Relaxed structures from a DFT study of W on Zn's site in MgZn7Se8 (F-43m)

They can include metastable forms and reference structures, such as a clean host or a free molecule. Learned potentials proposed many of the starting structures, and made any amorphous part.

A periodic cell (Mg4Se32WZn27, charge +4), relaxed in r2SCAN with forces of up to 0.50 eV/Å left:
64
Lattice="0 11.4043 0 -11.4043 0 0 0 0 11.4043" pbc="T T T"
Zn -8.578 2.824 0.002
Zn -2.828 2.823 0.006
Zn -0.019 5.71 0.008
Zn -8.582 8.575 0.005
Zn -5.695 11.383 0.012
Se -4.265 1.427 1.424
Se -7.156 4.246 1.425
Se -1.431 4.266 1.426
Se -9.977 7.138 1.422
Se -4.234 7.17 1.424
Se -7.139 9.97 1.428
Se -1.447 9.956 1.446
Se -9.946 1.457 1.459
Zn -5.834 2.725 2.717
Zn -8.678 5.569 2.714
Zn -2.726 5.84 2.721
Zn -5.566 8.676 2.725
Zn -2.823 -0.001 2.82
Zn -0.009 2.826 2.825
Zn 0.001 8.581 2.82
Zn -8.578 11.394 2.824
Se -7.159 1.431 4.233
Se -9.971 4.246 4.232
Se -1.428 7.169 4.23
Se -4.235 9.976 4.231
Se -1.427 1.429 4.259
Se -4.346 4.347 4.338
Se -7.058 7.063 4.337
Se -9.973 9.975 4.259
Zn -8.729 2.674 5.53
Zn -2.73 8.675 5.562
W -5.695 5.723 5.695
Mg 0 5.71 5.691
Mg -5.696 11.403 5.692
Zn -0.017 11.386 5.686
Zn -2.719 2.721 5.832
Zn -8.68 8.681 5.83
Se -7.018 4.387 7.012
Se -9.99 1.413 7.137
Se -4.339 7.064 7.053
Se -1.431 9.972 7.131
Se -4.236 1.428 7.157
Se -1.431 4.246 7.152
Se -9.975 7.169 7.157
Se -7.158 9.971 7.152
Zn -0.007 2.826 8.573
Zn -0.014 8.576 8.576
Zn -8.577 11.395 8.572
Zn -2.827 11.389 8.576
Zn -5.534 2.673 8.726
Zn -2.723 5.568 8.672
Zn -8.728 5.866 8.72
Zn -5.835 8.68 8.673
Se -1.462 1.457 9.941
Se -9.947 9.942 9.94
Se -7.142 1.413 9.985
Se -4.237 4.244 9.969
Se -9.989 4.261 9.984
Se -1.432 7.139 9.969
Se -7.162 7.167 9.968
Se -4.265 9.973 9.97
Mg -11.397 0.006 11.392
Mg -5.696 5.71 11.4
Zn -2.822 8.582 11.4

A periodic cell (Mg4Se32WZn27, charge +2, atomic moments summing to 1.8 μB), relaxed in r2SCAN with forces of up to 0.20 eV/Å left:
64
Lattice="0 11.4043 0 -11.4043 0 0 0 0 11.4043" pbc="T T T"
Zn -2.836 2.826 0.005
Zn -8.577 8.567 0.003
Se -4.276 1.429 1.429
Se -7.164 4.239 1.435
Se -1.427 4.274 1.42
Se -9.974 7.127 1.429
Se -4.235 7.169 1.44
Se -7.131 9.976 1.42
Se -1.451 9.953 1.445
Se -9.947 1.457 1.456
Zn -5.777 2.794 2.793
Zn -0.013 2.829 2.831
Zn -8.61 5.626 2.793
Zn -2.794 5.763 2.788
Zn -5.641 8.61 2.789
Zn -0.006 8.569 2.828
Zn -8.574 11.391 2.831
Zn -2.835 11.398 2.828
Se -7.169 1.438 4.232
Se -9.966 4.235 4.233
Se -1.446 7.166 4.233
Se -4.238 9.958 4.233
Se -1.434 1.428 4.27
Se -4.283 4.281 4.28
Se -7.124 7.121 4.28
Se -9.976 9.97 4.27
Zn -8.611 2.793 5.626
Zn -2.794 8.61 5.636
Zn -11.403 0.001 5.697
Mg -5.698 0.002 5.695
Mg -11.402 5.706 5.696
W -5.688 5.716 5.688
Zn -2.795 2.791 5.772
Zn -8.613 8.608 5.771
Se -9.97 1.433 7.126
Se -7.102 4.302 7.099
Se -4.282 7.122 7.123
Se -1.426 9.977 7.125
Se -4.236 1.441 7.166
Se -1.44 4.241 7.159
Se -9.963 7.167 7.165
Se -7.163 9.963 7.158
Zn -5.632 2.792 8.609
Zn -0.002 2.829 8.566
Zn -2.795 5.626 8.609
Zn -8.612 5.772 8.609
Zn -5.777 8.609 8.609
Zn -0.011 8.567 8.569
Zn -8.573 11.401 8.565
Zn -2.837 11.392 8.568
Se -1.46 1.454 9.942
Se -9.949 9.945 9.942
Se -7.133 1.431 9.964
Se -4.237 4.235 9.961
Se -9.972 4.27 9.965
Se -1.432 7.129 9.97
Se -7.168 7.166 9.96
Se -4.275 9.972 9.97
Mg -11.398 0.006 11.396
Zn -5.703 0.001 11.397
Zn -8.573 2.83 11.397
Zn -11.402 5.701 11.396
Mg -5.698 5.706 11.401
Zn -2.832 8.571 11.4

A periodic cell (Mg4Se32WZn27), relaxed in r2SCAN:
64
Lattice="0 11.4043 0 -11.4043 0 0 0 0 11.4043" pbc="T T T"
Zn -8.556 2.846 0.009
Zn -2.847 8.557 0.003
Se -4.275 1.419 1.417
Se -1.423 4.263 1.416
Se -9.985 7.129 1.417
Se -7.141 9.98 1.415
Se -1.453 9.952 1.447
Se -9.946 1.459 1.46
Se -7.158 4.246 1.45
Se -4.238 7.166 1.455
Zn -5.701 2.84 2.832
Zn -8.565 5.701 2.833
Zn -2.832 5.705 2.831
Zn -5.7 8.573 2.83
Zn -0.013 8.552 2.841
Zn -2.852 11.391 2.841
Zn -8.558 0.002 2.853
Zn -11.403 2.846 2.855
Se -7.162 1.46 4.237
Se -9.944 4.242 4.238
Se -1.455 7.163 4.239
Se -4.241 9.948 4.239
Se -1.425 1.418 4.266
Se -4.278 4.288 4.275
Se -7.116 7.125 4.274
Se -9.987 9.981 4.265
Mg -5.698 0.008 5.697
Zn -8.573 2.83 5.698
Zn -2.835 2.84 5.695
Mg -11.397 5.706 5.697
W -5.703 5.702 5.701
Zn -8.564 8.57 5.692
Zn -2.832 8.572 5.696
Zn -0.009 11.396 5.693
Se -9.986 1.416 7.13
Se -7.131 4.274 7.129
Se -4.277 7.128 7.115
Se -7.155 9.949 7.149
Se -1.421 9.982 7.138
Se -4.24 1.465 7.159
Se -1.453 4.247 7.152
Se -9.939 7.164 7.157
Zn -0.016 2.845 8.548
Zn -8.554 11.385 8.546
Zn -2.862 0.003 8.552
Zn -5.7 2.831 8.574
Zn -8.575 5.705 8.574
Zn -2.835 5.7 8.557
Zn -11.399 8.542 8.552
Zn -5.703 8.569 8.559
Se -1.462 1.455 9.941
Se -4.24 4.245 9.941
Se -7.158 7.162 9.94
Se -9.947 9.942 9.941
Se -7.138 1.416 9.98
Se -9.987 4.265 9.98
Se -1.423 7.132 9.978
Se -4.272 9.981 9.979
Mg -11.398 0.006 11.397
Zn -2.86 2.842 11.393
Mg -5.697 5.706 11.4
Zn -0.008 5.704 11.402
Zn -8.56 8.542 11.391
Zn -5.7 11.395 11.401

A periodic cell (Mg4Se32WZn27, atomic moments summing to 1.6 μB), relaxed in r2SCAN:
64
Lattice="0 11.4043 0 -11.4043 0 0 0 0 11.4043" pbc="T T T"
Zn -8.551 2.852 0.004
Zn -0.015 5.701 0.016
Zn -5.702 11.384 0.013
Se -4.274 1.436 1.419
Se -7.155 4.25 1.45
Se -1.424 4.268 1.428
Se -9.973 7.13 1.425
Se -4.231 7.175 1.439
Se -7.137 9.976 1.425
Se -1.458 9.951 1.443
Se -9.94 1.459 1.452
Zn -8.561 0 2.846
Zn -2.838 0.011 2.839
Zn -11.39 2.848 2.845
Zn -5.713 2.849 2.839
Zn -8.527 5.724 2.847
Zn -2.84 5.719 2.831
Zn -5.682 8.569 2.831
Zn -0.002 8.563 2.838
Se -7.162 1.459 4.238
Se -9.935 4.256 4.229
Se -1.451 7.17 4.232
Se -4.232 9.962 4.227
Se -1.415 1.432 4.27
Se -4.295 4.332 4.27
Se -7.051 7.113 4.284
Se -9.974 9.976 4.27
Mg -5.694 0.004 5.695
Zn -8.611 2.804 5.679
Zn -2.852 2.877 5.664
Mg -11.399 5.708 5.693
Zn -8.52 8.548 5.664
Zn -2.836 8.575 5.683
Zn -0.012 11.385 5.692
W -5.775 5.611 5.82
Se -10.003 1.401 7.132
Se -4.233 1.475 7.139
Se -1.453 4.247 7.148
Se -4.276 7.143 7.079
Se -9.93 7.171 7.139
Se -7.154 9.948 7.148
Se -1.419 9.98 7.129
Se -7.233 4.168 7.229
Zn -2.85 0.009 8.529
Zn -0.022 2.841 8.55
Zn -2.839 5.714 8.534
Zn -11.388 8.554 8.535
Zn -8.556 11.385 8.544
Zn -5.672 2.793 8.6
Zn -8.613 5.725 8.596
Zn -5.718 8.563 8.555
Se -1.468 1.454 9.944
Se -4.236 4.255 9.929
Se -7.162 7.16 9.941
Se -9.946 9.943 9.941
Se -7.133 1.4 9.992
Se -10.005 4.266 9.993
Se -1.411 7.13 9.963
Se -4.273 9.985 9.959
Mg -11.4 0.004 11.398
Zn -2.849 2.86 11.394
Mg -5.692 5.707 11.4
Zn -8.559 8.554 11.399
Zn -2.841 8.558 11.379

A periodic cell (Mg4Se32WZn27, charge -2), relaxed in r2SCAN with forces of up to 0.25 eV/Å left:
64
Lattice="0 11.4043 0 -11.4043 0 0 0 0 11.4043" pbc="T T T"
Zn -5.711 11.402 0
Se -4.272 1.434 1.4
Se -9.931 1.475 1.435
Se -7.149 4.256 1.448
Se -1.403 4.254 1.403
Se -9.969 7.136 1.401
Se -7.151 9.999 1.407
Se -4.231 7.18 1.454
Se -1.455 9.957 1.451
Zn -8.544 0.024 2.838
Zn -2.853 0.019 2.845
Zn -11.39 2.852 2.838
Zn -5.653 2.885 2.841
Zn -8.524 5.746 2.844
Zn -2.83 5.687 2.829
Zn -11.381 8.568 2.839
Zn -5.735 8.561 2.842
Se -7.14 1.477 4.224
Se -9.935 4.26 4.224
Se -1.449 7.182 4.225
Se -4.232 9.948 4.228
Se -1.409 1.431 4.273
Se -4.308 4.353 4.303
Se -7.059 7.085 4.313
Se -9.967 10.002 4.271
Zn -11.403 0 5.708
Mg -5.688 0.007 5.688
Zn -8.586 2.82 5.673
Zn -2.847 2.887 5.655
Mg -11.4 5.719 5.686
Zn -8.52 8.558 5.657
Zn -2.833 8.57 5.724
W -5.817 5.587 5.821
Se -9.983 1.424 7.128
Se -4.225 1.476 7.142
Se -1.447 4.254 7.149
Se -4.309 7.094 7.055
Se -9.933 7.182 7.144
Se -7.151 9.958 7.149
Se -7.232 4.172 7.235
Se -1.404 10.001 7.15
Zn -8.533 0.015 8.531
Zn -2.837 0.023 8.545
Zn -11.389 2.872 8.534
Zn -2.847 5.747 8.521
Zn -5.656 8.56 8.519
Zn -5.675 2.817 8.59
Zn -8.585 5.734 8.586
Zn -11.391 8.565 8.552
Se -1.435 1.473 9.93
Se -4.225 4.261 9.933
Se -7.141 7.183 9.931
Se -9.933 9.969 9.929
Se -7.131 1.422 9.984
Se -9.981 4.277 9.981
Se -1.411 7.135 9.974
Se -4.273 10.005 9.966
Mg -11.398 0.007 11.398
Zn -8.533 2.875 11.39
Zn -2.835 2.856 11.384
Mg -5.688 5.718 11.399
Zn 0.001 5.697 11.402
Zn -8.547 8.571 11.382
Zn -2.851 8.569 11.383

A periodic cell (Mg4Se32WZn27, charge -2, atomic moments summing to 1.3 μB), relaxed in r2SCAN with forces of up to 0.22 eV/Å left:
64
Lattice="0 11.4043 0 -11.4043 0 0 0 0 11.4043" pbc="T T T"
Zn -0.027 5.691 0.009
Zn -5.716 11.378 0.009
Se -4.288 1.418 1.409
Se -9.942 1.465 1.441
Se -7.163 4.241 1.448
Se -1.432 4.24 1.413
Se -9.987 7.118 1.41
Se -4.244 7.163 1.448
Se -1.468 9.938 1.443
Se -7.168 9.975 1.414
Zn -0.005 2.835 2.848
Zn -5.663 2.882 2.848
Zn -8.522 5.741 2.848
Zn -2.857 5.678 2.838
Zn -0.009 8.54 2.833
Zn -5.727 8.552 2.837
Zn -8.574 11.401 2.848
Zn -2.865 11.398 2.832
Se -7.161 1.457 4.22
Se -9.948 4.245 4.22
Se -1.464 7.158 4.232
Se -4.246 9.944 4.231
Se -1.433 1.412 4.265
Se -4.295 4.333 4.29
Se -7.072 7.111 4.288
Se -9.994 9.97 4.266
Mg -5.703 0 5.694
Zn -8.597 2.808 5.67
Zn -2.852 2.882 5.657
Mg 0 5.702 5.694
Zn -2.861 8.546 5.713
Zn -8.522 8.553 5.658
Zn -0.024 11.381 5.69
W -5.815 5.59 5.804
Se -10.007 1.399 7.118
Se -4.237 1.465 7.146
Se -4.3 7.104 7.067
Se -9.94 7.169 7.147
Se -1.429 9.976 7.144
Se -7.255 4.15 7.243
Se -1.459 4.249 7.152
Se -7.156 9.947 7.154
Zn -2.868 0 8.544
Zn -0.006 2.858 8.525
Zn -2.855 5.744 8.52
Zn -0.001 8.538 8.544
Zn -5.661 8.55 8.52
Zn -8.547 11.401 8.525
Zn -5.685 2.808 8.59
Zn -8.597 5.72 8.59
Se -1.459 1.454 9.929
Se -4.235 4.248 9.934
Se -7.157 7.17 9.934
Se -9.951 9.947 9.929
Se -7.136 1.395 9.99
Se -10.011 4.269 9.989
Se -1.421 7.125 9.977
Se -4.281 9.984 9.977
Zn -2.865 2.836 11.385
Zn -8.541 2.864 11.384
Mg -5.705 5.7 11.398
Zn -8.57 8.54 11.385
Zn -2.861 8.544 11.384
Mg -0.005 11.4 11.4

A periodic cell (Mg4Se32WZn27, charge -1, atomic moments summing to 0.6 μB), relaxed in r2SCAN:
64
Lattice="0 11.4043 0 -11.4043 0 0 0 0 11.4043" pbc="T T T"
Zn -8.545 2.858 0.01
Zn -0.019 5.686 0.009
Zn -5.717 11.384 0.008
Se -4.283 1.424 1.41
Se -1.423 4.247 1.418
Se -9.979 7.12 1.41
Se -7.157 9.981 1.417
Se -9.942 1.461 1.456
Se -7.153 4.251 1.455
Se -4.236 7.168 1.453
Se -1.458 9.945 1.452
Zn -2.857 0.004 2.844
Zn -2.84 5.691 2.839
Zn -11.399 8.546 2.844
Zn -5.714 8.564 2.839
Zn -8.552 0.012 2.861
Zn -11.391 2.851 2.861
Zn -5.661 2.883 2.855
Zn -8.521 5.743 2.855
Se -7.148 1.474 4.234
Se -9.93 4.257 4.234
Se -1.453 7.167 4.234
Se -4.237 9.951 4.234
Se -1.421 1.424 4.275
Se -4.295 4.341 4.293
Se -7.063 7.109 4.293
Se -9.98 9.983 4.275
Mg -5.696 0.006 5.694
Zn -8.583 2.822 5.697
Zn -2.858 2.885 5.66
Mg -11.398 5.708 5.694
Zn -8.52 8.546 5.66
Zn -2.841 8.563 5.707
Zn -0.019 11.385 5.705
W -5.779 5.626 5.774
Se -9.995 1.408 7.129
Se -4.239 1.477 7.144
Se -1.458 4.254 7.149
Se -4.296 7.108 7.059
Se -9.927 7.165 7.144
Se -7.15 9.946 7.149
Se -1.422 9.982 7.15
Se -7.203 4.201 7.204
Zn -2.868 0.012 8.542
Zn -0.016 2.857 8.535
Zn -2.86 5.743 8.518
Zn -11.392 8.536 8.542
Zn -5.661 8.544 8.518
Zn -8.546 11.388 8.536
Zn -5.698 2.821 8.584
Zn -8.583 5.705 8.584
Se -1.459 1.458 9.935
Se -4.236 4.258 9.929
Se -7.146 7.167 9.928
Se -9.946 9.945 9.935
Se -7.139 1.409 9.988
Se -9.995 4.264 9.989
Se -1.417 7.124 9.974
Se -4.279 9.986 9.974
Mg -11.402 0.002 11.4
Zn -2.863 2.848 11.383
Mg -5.695 5.708 11.4
Zn -8.555 8.541 11.382
Zn -2.854 8.549 11.392

A periodic cell (Mg4Se32WZn27, charge -1, atomic moments summing to 2.3 μB), relaxed in r2SCAN with forces of up to 0.23 eV/Å left:
64
Lattice="0 11.4043 0 -11.4043 0 0 0 0 11.4043" pbc="T T T"
Zn -8.561 2.876 0.015
Zn -2.851 8.553 0.017
Se -4.282 1.415 1.38
Se -1.391 4.27 1.385
Se -9.984 7.136 1.424
Se -7.155 9.972 1.416
Se -9.945 1.465 1.459
Se -7.167 4.266 1.462
Se -4.254 7.178 1.467
Se -1.463 9.965 1.457
Zn -2.856 0.031 2.849
Zn -5.732 2.817 2.806
Zn -2.805 5.727 2.799
Zn -0.028 8.55 2.845
Zn -8.578 11.384 2.848
Zn -11.389 2.873 2.854
Zn -8.518 5.774 2.889
Zn -5.732 8.566 2.882
Se -4.127 4.146 4.121
Se -7.175 1.449 4.229
Se -9.934 4.266 4.235
Se -4.235 9.964 4.233
Se -1.385 1.413 4.276
Se -7.056 7.117 4.345
Se -1.473 7.175 4.251
Se -9.998 9.966 4.265
W -5.636 5.459 5.634
Mg -5.7 0.004 5.697
Zn -8.581 2.832 5.692
Zn -2.81 2.821 5.725
Mg -11.4 5.717 5.699
Zn -8.52 8.565 5.676
Zn -2.885 8.564 5.731
Zn 0.001 11.372 5.719
Se -10.006 1.432 7.132
Se -4.351 7.117 7.056
Se -4.232 1.452 7.169
Se -7.201 4.205 7.202
Se -1.467 4.268 7.163
Se -9.931 7.178 7.152
Se -7.17 9.974 7.166
Se -1.423 9.973 7.152
Zn -2.892 5.775 8.516
Zn -5.682 8.566 8.52
Zn -8.562 0.03 8.553
Zn -5.694 2.829 8.582
Zn -0.022 2.875 8.553
Zn -8.581 5.704 8.578
Zn -11.392 8.549 8.557
Zn -2.856 11.386 8.572
Se -1.464 1.464 9.94
Se -4.239 4.266 9.93
Se -7.157 7.179 9.93
Se -9.946 9.962 9.937
Se -7.14 1.43 10.001
Se -9.996 4.27 9.99
Se -1.427 7.139 9.978
Se -4.271 9.968 9.992
Mg 0.001 0.01 11.399
Zn -2.859 2.871 11.383
Zn -11.397 5.716 11.39
Mg -5.703 5.717 11.397
Zn -8.569 8.55 11.386
Zn -5.725 11.375 11.398

A periodic cell (Mg4Se32WZn27, charge +1, atomic moments summing to 0.9 μB), relaxed in r2SCAN with forces of up to 0.26 eV/Å left:
64
Lattice="0 11.4043 0 -11.4043 0 0 0 0 11.4043" pbc="T T T"
Zn -2.854 2.825 -0.001
Se -4.28 1.414 1.421
Se -7.166 4.239 1.44
Se -1.434 4.266 1.42
Se -9.982 7.124 1.423
Se -4.239 7.164 1.448
Se -1.455 9.945 1.44
Se -7.142 9.978 1.412
Se -9.951 1.457 1.455
Zn -5.739 2.814 2.812
Zn -0.015 2.83 2.841
Zn -8.594 5.653 2.811
Zn -2.818 5.735 2.811
Zn -5.674 8.593 2.804
Zn -0.014 8.556 2.832
Zn -8.574 11.392 2.836
Zn -2.848 11.385 2.831
Se -7.171 1.444 4.229
Se -9.96 4.232 4.233
Se -1.454 7.161 4.235
Se -4.241 9.949 4.236
Se -1.435 1.414 4.266
Se -4.281 4.26 4.274
Se -7.125 7.141 4.261
Se -9.987 9.972 4.265
Mg -5.7 0.003 5.696
Zn -8.594 2.806 5.664
Zn -2.816 2.813 5.733
Mg -11.401 5.704 5.695
W -5.698 5.71 5.695
Zn -8.591 8.585 5.73
Zn -2.811 8.589 5.667
Zn -0.009 11.395 5.692
Se -9.983 1.417 7.128
Se -7.125 4.264 7.123
Se -4.268 7.141 7.125
Se -1.425 9.982 7.131
Se -4.237 1.449 7.163
Se -1.449 4.244 7.156
Se -9.954 7.163 7.16
Se -7.162 9.952 7.156
Zn -5.669 2.809 8.591
Zn -0.013 2.83 8.553
Zn -8.597 5.738 8.59
Zn -2.815 5.656 8.589
Zn -5.736 8.585 8.586
Zn -0.009 8.552 8.555
Zn -8.571 11.386 8.556
Zn -2.852 11.393 8.562
Se -1.465 1.451 9.941
Se -7.166 7.161 9.948
Se -9.954 9.936 9.942
Se -7.141 1.418 9.968
Se -4.24 4.237 9.953
Se -9.981 4.263 9.966
Se -1.431 7.129 9.972
Se -4.277 9.977 9.978
Mg -11.401 0.002 11.395
Zn -8.568 2.832 11.398
Mg -5.7 5.704 11.4
Zn -0.007 5.694 11.397
Zn -8.571 8.548 11.398
Zn -2.849 8.558 11.399
Zn -5.709 11.398 11.396

A periodic cell (Mg4Se32WZn27, charge +1, atomic moments summing to 2.5 μB), relaxed in r2SCAN:
64
Lattice="0 11.4043 0 -11.4043 0 0 0 0 11.4043" pbc="T T T"
Zn -8.566 2.837 0.011
Zn -0.014 5.712 0.005
Zn -5.691 11.39 0.004
Se -4.27 1.44 1.42
Se -7.157 4.247 1.444
Se -1.424 4.278 1.418
Se -9.963 7.134 1.42
Se -4.228 7.176 1.433
Se -7.125 9.98 1.417
Se -1.449 9.955 1.445
Se -9.949 1.454 1.461
Zn -2.834 0.012 2.83
Zn -5.729 2.836 2.826
Zn 0 2.851 2.834
Zn -8.568 5.675 2.826
Zn -2.812 5.749 2.808
Zn -11.392 8.569 2.83
Zn -5.654 8.592 2.808
Zn -8.552 11.402 2.834
Se -7.16 1.458 4.237
Se -9.946 4.244 4.237
Se -1.436 7.174 4.225
Se -4.23 9.968 4.225
Se -1.426 1.441 4.266
Se -4.269 4.335 4.266
Se -7.069 7.135 4.266
Se -9.963 9.977 4.266
Zn -2.815 8.589 5.648
Mg -5.695 0.002 5.691
Zn -8.624 2.779 5.666
Zn -2.83 2.836 5.726
Mg -11.402 5.709 5.691
Zn -8.568 8.574 5.726
Zn -0.012 11.392 5.685
W -5.779 5.625 5.777
Se -10.003 1.401 7.135
Se -4.27 7.134 7.069
Se -1.424 9.98 7.115
Se -4.241 1.459 7.155
Se -7.221 4.183 7.224
Se -1.448 4.248 7.153
Se -9.945 7.162 7.155
Se -7.155 9.955 7.153
Zn 0 8.566 8.54
Zn -2.837 11.403 8.54
Zn -5.667 2.775 8.625
Zn -0.018 2.837 8.558
Zn -8.629 5.737 8.625
Zn -2.829 5.674 8.566
Zn -5.73 8.575 8.566
Zn -8.566 11.386 8.558
Se -1.464 1.452 9.941
Se -4.241 4.244 9.943
Se -7.16 7.163 9.943
Se -9.952 9.94 9.941
Se -7.142 1.399 9.998
Se -10.005 4.261 9.998
Se -1.424 7.136 9.956
Se -4.267 9.979 9.957
Mg -11.398 0.005 11.395
Zn -2.837 2.849 11.395
Mg -5.695 5.709 11.401
Zn -8.554 8.567 11.395
Zn -2.834 8.569 11.385

A periodic cell (Mg4Se32WZn27, charge +3, atomic moments summing to 0.9 μB), relaxed in r2SCAN with forces of up to 0.18 eV/Å left:
64
Lattice="0 11.4043 0 -11.4043 0 0 0 0 11.4043" pbc="T T T"
Zn -2.838 2.818 0.006
Zn -8.583 8.571 0.004
Se -4.278 1.418 1.418
Se -7.167 4.239 1.429
Se -1.431 4.262 1.42
Se -9.983 7.13 1.419
Se -4.232 7.165 1.424
Se -7.135 9.972 1.419
Se -1.451 9.953 1.444
Se -9.949 1.454 1.455
Zn -8.656 5.592 2.747
Zn -2.757 5.801 2.747
Zn -5.808 2.753 2.754
Zn -0.012 2.825 2.828
Zn -5.6 8.637 2.752
Zn -0.009 8.568 2.82
Zn -8.574 11.39 2.824
Zn -2.84 11.394 2.819
Se -7.171 1.432 4.236
Se -9.972 4.234 4.236
Se -1.439 7.163 4.232
Se -4.239 9.965 4.233
Se -1.435 1.422 4.257
Se -4.342 4.302 4.278
Se -7.057 7.093 4.279
Se -9.978 9.969 4.257
Zn -8.677 2.727 5.584
Zn -2.765 8.639 5.594
Mg -5.699 0 5.693
W -5.685 5.715 5.688
Mg -0.001 5.705 5.692
Zn -0.016 11.386 5.688
Zn -2.749 2.741 5.809
Zn -8.663 8.652 5.81
Se -9.987 1.417 7.135
Se -7.029 4.337 7.093
Se -4.342 7.088 7.129
Se -1.436 9.967 7.131
Se -4.232 1.425 7.161
Se -1.436 4.241 7.152
Se -9.977 7.165 7.162
Se -7.167 9.969 7.152
Zn -5.589 2.742 8.649
Zn -0.015 2.824 8.567
Zn -2.752 5.591 8.649
Zn -5.812 8.639 8.637
Zn -0.019 8.565 8.577
Zn -8.578 11.394 8.572
Zn -2.839 11.38 8.58
Zn -8.671 5.813 8.659
Se -1.466 1.451 9.941
Se -9.954 9.94 9.941
Se -7.141 1.425 9.966
Se -4.237 4.237 9.965
Se -9.982 4.257 9.967
Se -1.435 7.132 9.976
Se -7.171 7.162 9.964
Se -4.28 9.97 9.973
Mg -11.401 0.004 11.393
Zn -8.578 2.822 11.397
Mg -5.7 5.704 11.399
Zn -0.012 5.695 11.399
Zn -2.831 8.582 11.398
Zn -5.712 11.395 11.397

A periodic cell (Mg4Se32WZn27, charge +4), relaxed in r2SCAN with forces of up to 0.31 eV/Å left:
64
Lattice="0 11.4043 0 -11.4043 0 0 0 0 11.4043" pbc="T T T"
Se -4.316 1.435 1.429
Se -9.98 7.168 1.417
Se -4.231 7.168 1.441
Se -1.448 9.934 1.445
Se -7.126 9.982 1.414
Se -9.982 1.532 1.532
Se -7.163 4.249 1.452
Se -1.357 4.206 1.491
Zn -8.438 5.85 2.713
Zn -3.034 11.223 2.669
W -11.399 2.871 2.83
Zn -5.729 2.859 2.844
Zn -5.712 8.534 2.84
Zn -0.03 8.541 2.841
Zn -2.989 5.835 2.994
Zn -8.437 11.241 2.992
Se -7.175 1.473 4.229
Se -1.3 1.54 4.165
Se -9.981 4.173 4.171
Se -1.454 7.175 4.244
Se -4.315 4.274 4.266
Se -7.131 7.126 4.284
Se -9.993 9.934 4.273
Se -4.25 9.929 4.256
Mg -5.705 -0.001 5.704
Zn -5.71 5.729 5.727
Zn -8.528 8.544 5.736
Zn -2.867 8.538 5.728
Mg -0.054 5.769 5.757
Zn -8.438 2.715 5.861
Zn -3.033 3.034 5.882
Zn -11.233 11.23 5.877
Se -7.127 4.29 7.123
Se -4.285 7.135 7.13
Se -1.437 9.968 7.138
Se -9.991 1.432 7.171
Se -4.248 1.447 7.176
Se -1.448 4.259 7.172
Se -9.929 7.16 7.155
Se -7.158 9.954 7.152
Zn -8.527 5.737 8.547
Zn -2.864 5.734 8.544
Zn -5.715 8.561 8.546
Zn -5.715 2.862 8.566
Zn -0.031 2.863 8.562
Zn -11.379 8.54 8.566
Zn -8.529 11.371 8.562
Zn -2.866 11.378 8.568
Se -1.453 1.459 9.931
Se -9.982 4.286 9.937
Se -4.235 4.262 9.933
Se -7.154 7.168 9.939
Se -9.929 9.952 9.948
Se -7.131 1.418 9.98
Se -1.43 7.127 9.98
Se -4.284 9.977 9.972
Zn -3.002 2.701 11.26
Zn -8.438 2.992 11.252
Zn -11.263 5.83 11.277
Mg -0.054 11.349 11.339
Mg -5.697 5.722 11.386
Zn -8.527 8.56 11.37
Zn -2.864 8.562 11.373
Zn -5.71 11.379 11.378

A periodic cell (Mg4Se32WZn27, charge +2, atomic moments summing to 1.8 μB), relaxed in r2SCAN with forces of up to 0.20 eV/Å left:
64
Lattice="0 11.4043 0 -11.4043 0 0 0 0 11.4043" pbc="T T T"
Se -4.301 1.421 1.42
Se -1.428 4.275 1.427
Se -9.981 7.151 1.417
Se -7.135 9.981 1.421
Se -9.941 1.467 1.472
Se -7.156 4.247 1.455
Se -4.233 7.164 1.457
Se -1.455 9.937 1.45
Zn -5.706 2.853 2.849
W -0.004 2.866 2.837
Zn -8.5 5.775 2.777
Zn -0.019 8.549 2.849
Zn -2.907 11.348 2.771
Zn -2.915 5.755 2.927
Zn -5.697 8.557 2.851
Zn -8.503 11.325 2.933
Se -7.158 1.463 4.239
Se -9.941 4.23 4.235
Se -1.464 7.173 4.246
Se -4.229 9.951 4.243
Se -1.405 1.451 4.251
Se -4.301 4.282 4.281
Se -7.132 7.132 4.276
Se -9.984 9.951 4.282
Zn -5.714 5.724 5.722
Mg -0.04 5.746 5.738
Zn -8.536 8.549 5.729
Zn -2.868 8.547 5.72
Mg -5.692 11.403 5.704
Zn -8.503 2.769 5.782
Zn -2.907 2.93 5.758
Zn -11.335 11.345 5.761
Se -7.135 4.281 7.125
Se -4.281 7.132 7.133
Se -1.432 9.986 7.119
Se -9.985 1.42 7.155
Se -4.228 1.458 7.155
Se -1.455 4.252 7.169
Se -9.938 7.163 7.159
Se -7.15 9.95 7.156
Zn -5.697 2.852 8.548
Zn -2.86 5.715 8.549
Zn -11.399 8.558 8.548
Zn -0.019 2.853 8.557
Zn -8.541 5.729 8.553
Zn -5.707 8.556 8.551
Zn -8.537 11.377 8.557
Zn -2.868 11.385 8.559
Se -1.464 1.456 9.933
Se -4.233 4.245 9.942
Se -7.152 7.165 9.941
Se -9.939 9.948 9.944
Se -7.131 1.426 9.974
Se -9.981 4.285 9.955
Se -1.428 7.133 9.973
Se -4.281 9.973 9.975
Zn -8.5 2.924 11.329
Zn -11.345 5.765 11.341
Zn -2.915 2.774 11.351
Mg -5.694 5.713 11.394
Zn -8.541 8.554 11.378
Zn -2.859 8.557 11.391
Zn -5.714 11.383 11.383
Mg -0.04 11.369 11.361
